Relaxed structures from a DFT study of Ta at the coincidence interface of Cu(001) with TiN(001)

They can include metastable forms and reference structures, such as a clean host or a free molecule. Learned potentials proposed many of the starting structures, and made any amorphous part.

A periodic cell (Cu104N36TaTi36), relaxed in r2SCAN with the first 31 atoms held:
177
Lattice="-7.5849 5.0566 0 -5.0566 -7.5849 0 3.7924 -2.5283 23.6599" pbc="T T T"
Ti -2.956 -7.203 19.231
Ti -5.434 -5.484 19.231
N -3.381 -5.057 19.236
Ti -1.305 -4.626 19.229
Ti -8.009 -3.838 19.235
Ti -3.754 -2.96 19.229
N -1.678 -2.529 19.236
Ti 0.374 -2.102 19.231
N 2.525 -1.682 19.234
Ti -2.104 -0.383 19.231
N -0.001 -0.001 19.191
Ti -4.635 1.309 19.235
N -2.529 1.681 19.234
N -0.866 -6.723 19.313
N 0.861 -4.191 19.315
N -5.921 -3.395 19.315
Ti -6.322 -1.265 19.269
N -4.193 -0.863 19.313
Cu -1.182 -6.408 21.412
Cu 1.172 -3.877 21.412
Cu -6.232 -3.709 21.412
Cu -3.877 -1.178 21.412
Cu -6.346 -6.317 21.674
Cu -3.788 -6.297 21.678
Cu -1.272 -1.289 21.678
Cu 1.286 -1.269 21.674
Cu -1.25 -8.886 21.751
Cu -3.756 -3.778 21.751
Cu -1.303 -3.808 21.751
Cu -3.809 1.3 21.751
Cu -6.322 -1.265 21.855
Cu -5.082 -6.314 1.534
Cu -10.132 -3.785 1.525
Cu -7.606 -3.777 1.526
Cu -2.543 -3.781 1.547
Cu -7.6 -1.265 1.541
Cu -5.073 -1.24 1.54
Cu -5.067 1.271 1.526
Cu -2.542 1.28 1.526
Cu -7.592 3.806 1.534
Cu -5.062 -3.792 1.55
Cu -2.556 -1.261 1.552
Cu -10.116 -1.245 1.552
Cu -7.608 1.285 1.552
Cu -6.353 -5.04 3.307
Cu -3.814 -5.045 3.33
Cu -11.397 -2.515 3.312
Cu -8.876 -2.525 3.328
Cu -6.342 -2.512 3.316
Cu -3.819 -2.505 3.335
Cu -1.285 -2.506 3.335
Cu -8.865 0.013 3.338
Cu -6.34 0.021 3.318
Cu -3.808 0.031 3.328
Cu -1.293 0.012 3.319
Cu -6.336 2.544 3.314
Cu -3.82 2.546 3.307
Cu -5.104 -6.294 5.078
Cu -10.137 -3.799 5.116
Cu -7.618 -3.791 5.103
Cu -5.115 -3.776 5.092
Cu -2.563 -3.773 5.097
Cu -10.154 -1.27 5.105
Cu -7.601 -1.26 5.093
Cu -5.089 -1.224 5.099
Cu -2.557 -1.217 5.119
Cu -0.007 -1.241 5.094
Cu -7.584 1.289 5.102
Cu -5.078 1.305 5.113
Cu -2.566 1.321 5.107
Cu -3.861 -2.503 6.833
Cu -1.251 -2.483 6.83
Cu -8.87 0.011 6.812
Cu -3.84 -7.604 6.87
Cu -3.907 -5.055 6.85
Cu -8.868 -2.557 6.867
Cu -6.355 -2.525 6.882
Cu -6.345 0.037 6.893
Cu -3.838 0.097 6.89
Cu -1.286 0.11 6.852
Cu -8.873 -5.031 6.998
Cu -6.395 -5.02 6.971
Cu -6.312 2.544 6.963
Cu -2.596 -3.769 8.45
Cu -2.54 -1.142 8.449
Cu -2.573 -6.356 8.467
Cu -5.091 -1.322 8.617
Cu -7.62 -1.17 8.618
Cu -0.036 -1.21 8.635
Cu -5.144 -6.287 8.724
Cu -7.618 -3.679 8.704
Cu -7.709 1.3 8.706
Cu -5.105 1.262 8.743
Cu -5.075 -3.813 8.824
Cu -10.102 -3.861 8.991
Cu -2.629 1.475 9.179
Cu -1.799 -2.469 10.237
Cu -3.353 -5.079 10.266
Cu -6.409 -2.442 10.432
Cu -8.967 -2.032 10.386
Cu -3.736 -0.535 10.377
Cu -6.316 -0.001 10.389
Cu -3.839 -7.431 10.486
Cu -1.269 -0.124 10.553
Cu -5.691 -5.252 10.95
Ta 0.65 -2.365 10.88
Cu -1.061 -4.654 11.011
Cu -8.016 -4.176 11.036
Cu -4.083 -2.914 10.998
Cu -4.567 1.572 11.114
Ti -1.744 -2.492 12.936
N 0.453 -2.152 12.897
Ti -5.041 -7.549 12.966
N -2.929 -7.15 13.02
N -5.481 -5.483 12.976
Ti -3.341 -5.117 12.957
N -1.254 -4.67 13.005
Ti -10.066 -4.095 12.998
N -8.008 -3.804 13.007
Ti -5.916 -3.352 13.032
N -3.791 -2.952 12.98
Ti -8.384 -1.688 12.999
N -6.31 -1.283 13.023
Ti -4.233 -0.859 13.006
N -2.093 -0.425 13.001
Ti -6.706 0.733 13.031
N -4.587 1.224 13.05
Ti -2.5 1.588 13.013
N -3.364 -5.059 15.024
N -1.673 -2.536 15.016
Ti 0.429 -2.118 14.965
N 0.01 -0.014 15.022
N -2.515 1.676 15.044
N -5.056 3.37 15.041
Ti -2.94 -7.156 15.101
Ti -5.464 -5.484 15.068
Ti -1.262 -4.632 15.072
Ti -8.005 -3.81 15.082
N -5.892 -3.382 15.064
Ti -3.779 -2.966 15.072
N -8.417 -1.692 15.063
Ti -6.313 -1.273 15.131
N -4.208 -0.859 15.062
Ti -2.1 -0.441 15.094
N -6.736 0.839 15.077
Ti -4.629 1.268 15.075
N -2.945 -7.169 17.198
Ti -0.834 -6.742 17.192
N -5.471 -5.482 17.187
Ti -3.361 -5.07 17.162
N -1.26 -4.637 17.191
Ti 0.845 -4.218 17.186
N -8.002 -3.796 17.201
Ti -5.897 -3.37 17.183
N -3.788 -2.955 17.192
Ti -1.684 -2.522 17.157
N 0.421 -2.113 17.175
Ti 2.522 -1.682 17.162
N -6.319 -1.267 17.241
Ti -4.215 -0.848 17.191
N -2.104 -0.426 17.195
Ti 0.002 -0.009 17.156
N -4.636 1.261 17.199
Ti -2.522 1.67 17.162
Cu -2.52 -7.555 23.387
Cu -0.005 -7.605 23.425
Cu -2.514 -5.081 23.432
Cu -0.034 -5.056 23.425
Cu -7.559 -5.028 23.426
Cu -5.089 -5.035 23.388
Cu -5.039 -2.52 23.428
Cu -2.561 -2.492 23.429
Cu 0.015 -2.538 23.389
Cu 2.485 -2.547 23.427
Cu -5.071 0.031 23.426
Cu -2.553 -0.021 23.39
Cu -0.008 0.005 23.412

A periodic cell (Cu104N36TaTi36), relaxed in r2SCAN with the first 31 atoms held:
177
Lattice="-7.5849 5.0566 0 -5.0566 -7.5849 0 3.7924 -2.5283 23.6599" pbc="T T T"
Ti -2.956 -7.203 19.231
Ti -5.434 -5.484 19.231
N -3.381 -5.057 19.236
Ti -1.305 -4.626 19.229
Ti -8.009 -3.838 19.235
Ti -3.754 -2.96 19.229
N -1.678 -2.529 19.236
Ti 0.374 -2.102 19.231
N 2.525 -1.682 19.234
Ti -2.104 -0.383 19.231
N -0.001 -0.001 19.191
Ti -4.635 1.309 19.235
N -2.529 1.681 19.234
N -0.866 -6.723 19.313
N 0.861 -4.191 19.315
N -5.921 -3.395 19.315
Ti -6.322 -1.265 19.269
N -4.193 -0.863 19.313
Cu -1.182 -6.408 21.412
Cu 1.172 -3.877 21.412
Cu -6.232 -3.709 21.412
Cu -3.877 -1.178 21.412
Cu -6.346 -6.317 21.674
Cu -3.788 -6.297 21.678
Cu -1.272 -1.289 21.678
Cu 1.286 -1.269 21.674
Cu -1.25 -8.886 21.751
Cu -3.756 -3.778 21.751
Cu -1.303 -3.808 21.751
Cu -3.809 1.3 21.751
Cu -6.322 -1.265 21.855
Cu -5.071 -6.343 1.543
Cu -10.12 -3.812 1.534
Cu -7.593 -3.803 1.535
Cu -7.586 -1.292 1.548
Cu -5.062 -1.27 1.546
Cu -5.055 1.244 1.533
Cu -2.53 1.252 1.534
Cu -7.58 3.782 1.543
Cu -5.051 -3.819 1.556
Cu -2.532 -3.808 1.551
Cu -10.105 -1.273 1.56
Cu -2.545 -1.286 1.556
Cu -7.595 1.257 1.557
Cu -6.331 -5.08 3.321
Cu -3.797 -5.081 3.339
Cu -8.859 -2.559 3.336
Cu -6.317 -2.555 3.328
Cu -11.381 -2.548 3.331
Cu -3.798 -2.549 3.348
Cu -1.275 -2.543 3.337
Cu -8.847 -0.021 3.343
Cu -6.322 -0.021 3.334
Cu -3.793 -0.02 3.333
Cu -1.278 -0.028 3.334
Cu -6.32 2.503 3.319
Cu -3.798 2.502 3.317
Cu -5.085 -6.349 5.101
Cu -10.121 -3.851 5.115
Cu -7.594 -3.846 5.103
Cu -5.076 -3.832 5.117
Cu -2.527 -3.817 5.125
Cu -10.127 -1.301 5.122
Cu -7.577 -1.301 5.097
Cu -5.053 -1.283 5.123
Cu 0.001 -1.3 5.102
Cu -5.056 1.25 5.117
Cu -2.549 1.246 5.116
Cu -7.569 1.254 5.109
Cu -2.528 -1.282 5.152
Cu -8.845 -2.605 6.837
Cu -3.83 -7.681 6.86
Cu -6.386 -5.106 6.94
Cu -3.849 -5.122 6.88
Cu -6.328 -2.575 6.876
Cu -3.804 -2.589 6.889
Cu -1.198 -2.543 6.908
Cu -8.826 -0.022 6.852
Cu -6.321 -0.012 6.89
Cu -3.804 0.016 6.904
Cu -1.262 0.021 6.907
Cu -6.28 2.489 6.978
Cu -3.813 2.495 6.997
Cu -2.546 -6.5 8.457
Cu -2.528 -1.23 8.52
Cu -2.508 -3.859 8.573
Cu -5.072 -1.404 8.649
Cu -7.592 -1.201 8.624
Cu -5.104 -6.383 8.744
Cu -5.095 -3.927 8.718
Cu -7.633 -3.707 8.661
Cu 0.082 -1.266 8.729
Cu -5.058 1.126 8.728
Cu -7.567 1.276 8.81
Cu -2.584 1.473 9.093
Cu -10.023 -4.055 9.194
Cu -3.406 -5.284 10.25
Cu -1.497 -2.406 10.24
Cu -6.398 -2.569 10.387
Cu -8.941 -2.023 10.399
Cu -3.721 -0.384 10.366
Cu -3.814 -7.593 10.548
Cu -6.304 -0.119 10.476
Cu -1.28 -0.055 10.552
Cu -5.724 -5.202 10.944
Ta -3.868 -2.888 10.857
Cu 0.747 -2.401 10.938
Cu -1.14 -4.652 10.987
Cu -8.067 -4.179 11.03
Cu -4.641 1.642 11.077
Ti -3.354 -5.149 12.944
N -3.8 -2.934 12.877
Ti -5.062 -7.569 13
N -2.96 -7.164 12.973
N -5.498 -5.474 12.986
N -1.243 -4.639 12.998
Ti -10.125 -4.129 13.021
N -8.013 -3.785 13.001
Ti -5.978 -3.337 13.008
Ti -1.611 -2.456 12.959
N 0.436 -2.11 12.973
Ti -8.377 -1.66 12.99
N -6.334 -1.235 13.034
Ti -4.279 -0.776 12.991
N -2.075 -0.396 12.999
Ti -6.748 0.82 13.033
N -4.621 1.271 13.025
Ti -2.5 1.617 13.009
N -5.053 -7.578 15.032
N -7.58 -5.893 15.042
N -3.37 -5.042 15.017
N -10.115 -4.203 15.043
Ti -3.788 -2.943 14.965
N -1.692 -2.521 15.022
Ti -2.939 -7.144 15.091
Ti -5.469 -5.457 15.064
Ti -1.283 -4.623 15.072
Ti -8.008 -3.793 15.076
N -5.895 -3.363 15.061
Ti 0.422 -2.102 15.075
N -8.428 -1.677 15.057
Ti -6.319 -1.262 15.123
N -4.216 -0.843 15.058
Ti -2.119 -0.428 15.09
N -6.742 0.853 15.07
Ti -4.63 1.277 15.078
Ti -2.534 -9.259 17.157
Ti -5.06 -7.58 17.157
N -2.948 -7.158 17.194
Ti -0.835 -6.736 17.189
N -5.475 -5.471 17.185
Ti -3.367 -5.056 17.155
N -1.265 -4.63 17.188
Ti 0.837 -4.22 17.188
N -8.002 -3.789 17.199
Ti -5.899 -3.359 17.182
N -3.796 -2.946 17.179
Ti -1.694 -2.517 17.154
N 0.414 -2.106 17.189
N -6.321 -1.261 17.237
Ti -4.22 -0.848 17.184
N -2.11 -0.418 17.193
N -4.639 1.266 17.201
Ti -2.52 1.68 17.161
Cu -2.515 -7.569 23.394
Cu 0.002 -7.619 23.43
Cu -2.509 -5.096 23.431
Cu -0.029 -5.069 23.431
Cu -7.555 -5.042 23.431
Cu -5.082 -5.049 23.393
Cu 0.021 -2.551 23.391
Cu 2.491 -2.561 23.428
Cu -5.036 -2.534 23.43
Cu -2.553 -2.506 23.434
Cu -5.06 0.015 23.431
Cu -2.547 -0.033 23.391
Cu -0.003 -0.009 23.416

A periodic cell (Cu104N36TaTi36), relaxed in r2SCAN with the first 31 atoms held:
177
Lattice="-7.5849 5.0566 0 -5.0566 -7.5849 0 3.7924 -2.5283 23.6599" pbc="T T T"
Ti -2.956 -7.203 19.231
Ti -5.434 -5.484 19.231
N -3.381 -5.057 19.236
Ti -1.305 -4.626 19.229
Ti -8.009 -3.838 19.235
Ti -3.754 -2.96 19.229
N -1.678 -2.529 19.236
Ti 0.374 -2.102 19.231
N 2.525 -1.682 19.234
Ti -2.104 -0.383 19.231
N -0.001 -0.001 19.191
Ti -4.635 1.309 19.235
N -2.529 1.681 19.234
N -0.866 -6.723 19.313
N 0.861 -4.191 19.315
N -5.921 -3.395 19.315
Ti -6.322 -1.265 19.269
N -4.193 -0.863 19.313
Cu -1.182 -6.408 21.412
Cu 1.172 -3.877 21.412
Cu -6.232 -3.709 21.412
Cu -3.877 -1.178 21.412
Cu -6.346 -6.317 21.674
Cu -3.788 -6.297 21.678
Cu -1.272 -1.289 21.678
Cu 1.286 -1.269 21.674
Cu -1.25 -8.886 21.751
Cu -3.756 -3.778 21.751
Cu -1.303 -3.808 21.751
Cu -3.809 1.3 21.751
Cu -6.322 -1.265 21.855
Cu -5.06 -6.34 1.542
Cu -10.111 -3.808 1.536
Cu -7.589 -3.799 1.53
Cu -2.524 -3.809 1.548
Cu -5.055 -1.266 1.55
Cu -5.046 1.25 1.531
Cu -2.521 1.258 1.533
Cu -7.564 3.782 1.534
Cu -5.044 -3.817 1.556
Cu -10.098 -1.273 1.553
Cu -7.583 -1.289 1.55
Cu -2.534 -1.284 1.556
Cu -7.588 1.261 1.558
Cu -6.32 -5.072 3.314
Cu -3.781 -5.088 3.342
Cu -8.854 -2.558 3.345
Cu -6.321 -2.554 3.328
Cu -3.787 -2.55 3.335
Cu -11.362 -2.543 3.337
Cu -1.253 -2.541 3.333
Cu -8.844 -0.026 3.34
Cu -6.315 -0.013 3.325
Cu -3.779 -0.006 3.33
Cu -1.252 -0.025 3.317
Cu -6.303 2.513 3.322
Cu -3.783 2.514 3.321
Cu -5.06 -6.342 5.105
Cu -10.1 -3.841 5.144
Cu -7.583 -3.837 5.122
Cu -5.063 -3.832 5.101
Cu -2.514 -3.815 5.11
Cu -7.585 -1.297 5.107
Cu -5.052 -1.289 5.083
Cu -2.502 -1.278 5.112
Cu 0.031 -1.287 5.102
Cu -7.559 1.254 5.101
Cu -5.041 1.264 5.104
Cu -2.505 1.261 5.105
Cu -10.116 -1.309 5.153
Cu -3.793 -0.014 6.817
Cu -3.812 -7.686 6.931
Cu -3.842 -5.099 6.889
Cu -8.831 -2.618 6.915
Cu -6.297 -2.568 6.863
Cu -3.785 -2.574 6.856
Cu -1.189 -2.51 6.887
Cu -8.82 0.004 6.859
Cu -6.309 -0.02 6.862
Cu -1.238 0.049 6.884
Cu -6.331 -5.07 6.978
Cu -6.275 2.477 6.989
Cu -3.749 2.456 7.006
Cu -2.547 -6.408 8.496
Cu -2.475 -3.797 8.533
Cu -2.538 -1.142 8.487
Cu -5.056 -1.446 8.629
Cu -7.556 -1.169 8.607
Cu -7.49 -3.69 8.701
Cu -5.006 1.001 8.676
Cu -5.121 -6.349 8.779
Cu -4.976 -3.887 8.816
Cu -0.022 -1.242 8.765
Cu -7.545 1.329 8.857
Ta -10.028 -4.057 9.127
Cu -2.637 1.531 9.276
Cu -3.343 -5.131 10.279
Cu -1.695 -2.41 10.273
Cu -6.328 -2.522 10.444
Cu -8.869 -1.969 10.381
Cu -3.745 -0.513 10.397
Cu -6.296 -0.101 10.451
Cu -3.789 -7.44 10.601
Cu -1.278 -0.066 10.577
Cu -5.687 -5.213 10.964
Cu -1.059 -4.613 11
Cu -3.976 -2.925 11
Cu 0.641 -2.25 10.988
Cu -4.678 1.645 11.049
Cu -8.067 -4.123 11.07
Ti -5.071 -7.571 13
N -2.971 -7.145 12.99
N -5.495 -5.456 12.991
Ti -3.375 -5.09 12.969
N -1.262 -4.629 12.989
Ti -10.132 -4.111 12.952
N -8.006 -3.781 13.025
Ti -5.919 -3.34 13.03
N -3.807 -2.934 12.994
Ti -1.697 -2.481 12.962
N 0.413 -2.104 12.998
Ti -8.379 -1.668 12.973
N -6.324 -1.256 13.026
Ti -4.269 -0.84 12.984
N -2.098 -0.409 12.978
Ti -6.734 0.827 13.019
N -4.632 1.263 13.009
Ti -2.521 1.618 12.995
N -5.064 -7.577 15.027
N -3.375 -5.051 15.023
N -10.121 -4.203 15.028
N -1.69 -2.522 15.022
N -8.43 -1.675 15.049
N -2.531 1.687 15.03
Ti -2.943 -7.153 15.086
Ti -5.483 -5.462 15.072
Ti -1.279 -4.624 15.069
Ti -8.025 -3.793 15.07
N -5.906 -3.366 15.066
Ti -3.79 -2.947 15.076
Ti 0.423 -2.105 15.067
Ti -6.322 -1.259 15.12
N -4.221 -0.837 15.053
Ti -2.125 -0.43 15.086
N -6.747 0.848 15.057
Ti -4.637 1.286 15.067
Ti -2.535 -9.26 17.166
N -2.95 -7.162 17.194
Ti -0.841 -6.739 17.19
N -5.479 -5.474 17.188
Ti -3.369 -5.064 17.157
N -1.264 -4.632 17.191
Ti 0.842 -4.216 17.185
N -8.007 -3.789 17.196
Ti -5.902 -3.362 17.186
N -3.797 -2.948 17.192
Ti -1.695 -2.517 17.159
N 0.415 -2.106 17.184
N -6.325 -1.261 17.239
Ti -4.221 -0.842 17.187
N -2.112 -0.417 17.194
Ti -0.002 0 17.157
N -4.642 1.267 17.194
Ti -2.532 1.68 17.161
Cu -2.511 -7.567 23.392
Cu 0.006 -7.618 23.427
Cu -2.504 -5.094 23.434
Cu -0.025 -5.066 23.43
Cu -7.55 -5.042 23.428
Cu -5.078 -5.048 23.392
Cu 2.495 -2.558 23.428
Cu -5.03 -2.532 23.428
Cu -2.55 -2.506 23.436
Cu 0.024 -2.55 23.392
Cu -5.057 0.016 23.43
Cu -2.542 -0.033 23.389
Cu 0.001 -0.005 23.416

A periodic cell (Cu104N36TaTi36), relaxed in r2SCAN with the first 31 atoms held:
177
Lattice="-7.5849 5.0566 0 -5.0566 -7.5849 0 3.7924 -2.5283 23.6599" pbc="T T T"
Ti -2.956 -7.203 19.231
Ti -5.434 -5.484 19.231
N -3.381 -5.057 19.236
Ti -1.305 -4.626 19.229
Ti -8.009 -3.838 19.235
Ti -3.754 -2.96 19.229
N -1.678 -2.529 19.236
Ti 0.374 -2.102 19.231
N 2.525 -1.682 19.234
Ti -2.104 -0.383 19.231
N -0.001 -0.001 19.191
Ti -4.635 1.309 19.235
N -2.529 1.681 19.234
N -0.866 -6.723 19.313
N 0.861 -4.191 19.315
N -5.921 -3.395 19.315
Ti -6.322 -1.265 19.269
N -4.193 -0.863 19.313
Cu -1.182 -6.408 21.412
Cu 1.172 -3.877 21.412
Cu -6.232 -3.709 21.412
Cu -3.877 -1.178 21.412
Cu -6.346 -6.317 21.674
Cu -3.788 -6.297 21.678
Cu -1.272 -1.289 21.678
Cu 1.286 -1.269 21.674
Cu -1.25 -8.886 21.751
Cu -3.756 -3.778 21.751
Cu -1.303 -3.808 21.751
Cu -3.809 1.3 21.751
Cu -6.322 -1.265 21.855
Cu -5.117 -6.332 1.533
Cu -10.165 -3.805 1.529
Cu -7.639 -3.793 1.53
Cu -7.632 -1.28 1.546
Cu -5.108 -1.258 1.545
Cu -5.102 1.253 1.53
Cu -2.576 1.26 1.527
Cu -7.625 3.79 1.54
Cu -5.098 -3.809 1.554
Cu -2.579 -3.799 1.551
Cu -10.152 -1.263 1.556
Cu -2.591 -1.281 1.55
Cu -7.642 1.269 1.555
Cu -6.403 -5.073 3.308
Cu -3.87 -5.077 3.338
Cu -11.451 -2.533 3.322
Cu -8.932 -2.548 3.326
Cu -6.392 -2.539 3.325
Cu -3.868 -2.534 3.342
Cu -1.338 -2.526 3.335
Cu -8.92 -0.009 3.338
Cu -6.389 -0.002 3.33
Cu -3.854 -0.001 3.329
Cu -1.343 -0.014 3.323
Cu -6.382 2.522 3.32
Cu -3.867 2.514 3.312
Cu -5.181 -6.344 5.109
Cu -10.208 -3.817 5.114
Cu -7.693 -3.833 5.09
Cu -5.18 -3.83 5.09
Cu -2.622 -3.809 5.104
Cu -10.229 -1.295 5.126
Cu -7.684 -1.284 5.087
Cu -5.151 -1.261 5.106
Cu -2.611 -1.255 5.132
Cu -0.077 -1.271 5.107
Cu -7.658 1.275 5.096
Cu -5.13 1.275 5.112
Cu -2.617 1.274 5.127
Cu -6.469 -2.581 6.835
Cu -3.934 -2.576 6.823
Cu -8.944 -0.014 6.836
Cu -3.939 -7.663 6.91
Cu -3.991 -5.109 6.876
Cu -8.956 -2.581 6.867
Cu -1.316 -2.515 6.866
Cu -6.451 0.019 6.855
Cu -3.895 0.038 6.88
Cu -1.371 0.044 6.934
Cu -6.476 -5.057 6.987
Cu -6.377 2.525 6.953
Cu -3.892 2.541 6.99
Cu -2.667 -6.442 8.485
Cu -2.661 -3.841 8.465
Cu -5.265 -1.368 8.475
Cu -2.67 -1.247 8.516
Cu -7.694 -3.645 8.713
Cu -7.741 -1.156 8.673
Cu -5.155 1.179 8.666
Cu -7.706 1.302 8.718
Cu -5.277 -6.338 8.767
Cu -0.119 -1.28 8.756
Cu -5.155 -3.844 8.855
Cu -10.17 -3.997 9.115
Cu -2.737 1.491 9.124
Cu -1.706 -2.646 10.223
Cu -3.43 -5.163 10.269
Cu -4.107 -0.582 10.292
Cu -9.078 -2.127 10.414
Cu -6.422 0.096 10.385
Cu -4.006 -7.5 10.463
Cu -6.386 -2.348 10.457
Ta -1.676 -0.238 10.851
Cu -5.712 -5.331 11.006
Cu -1.135 -4.82 10.995
Cu -7.953 -4.153 11.036
Cu -4.002 -2.93 10.985
Cu 0.613 -2.338 10.951
Cu -4.573 1.631 11.033
Ti -1.639 -2.579 12.94
Ti -4.264 -0.849 12.933
N -2.024 -0.399 12.87
Ti -4.92 -7.558 13.007
N -2.907 -7.169 13.001
Ti -7.577 -5.868 13.038
N -5.431 -5.438 13.016
Ti -3.339 -5.064 12.969
N -1.222 -4.641 12.981
Ti -10.087 -4.163 13.008
N -7.972 -3.802 13.014
Ti -5.868 -3.344 13.027
N -3.767 -2.947 12.989
N 0.488 -2.131 12.993
Ti -8.358 -1.699 13.007
N -6.291 -1.268 13.024
Ti -6.684 0.821 13.006
N -4.598 1.276 13.02
N -5.034 -7.586 15.046
N -3.339 -5.051 15.027
N -10.087 -4.213 15.041
N -1.66 -2.523 15.015
N -4.18 -0.843 15.034
Ti -2.071 -0.431 14.961
Ti -2.918 -7.151 15.099
N -7.56 -5.902 15.053
Ti -5.45 -5.474 15.08
Ti -1.24 -4.634 15.074
Ti -7.982 -3.789 15.096
N -5.873 -3.365 15.068
Ti -3.759 -2.934 15.073
Ti 0.438 -2.112 15.069
N -8.399 -1.681 15.06
Ti -6.29 -1.259 15.119
N -6.718 0.84 15.059
Ti -4.612 1.253 15.084
Ti -2.526 -9.268 17.163
Ti -5.051 -7.587 17.158
N -2.937 -7.163 17.199
Ti -0.825 -6.738 17.188
N -5.464 -5.475 17.189
Ti -3.356 -5.06 17.163
N -1.252 -4.631 17.192
Ti 0.857 -4.217 17.188
N -7.993 -3.792 17.205
Ti -5.883 -3.363 17.188
N -3.78 -2.947 17.189
Ti -1.68 -2.516 17.157
N 0.426 -2.109 17.183
N -6.306 -1.262 17.235
Ti -4.204 -0.844 17.191
N -2.099 -0.42 17.17
N -4.626 1.263 17.198
Ti -2.516 1.675 17.158
Cu -2.538 -7.564 23.39
Cu -0.021 -7.611 23.428
Cu -2.532 -5.088 23.434
Cu -0.054 -5.068 23.426
Cu -7.576 -5.039 23.431
Cu -5.105 -5.044 23.389
Cu 2.468 -2.558 23.424
Cu -5.058 -2.532 23.43
Cu -2.578 -2.499 23.429
Cu -0.003 -2.546 23.392
Cu -5.086 0.023 23.429
Cu -2.57 -0.029 23.389
Cu -0.026 -0.003 23.414
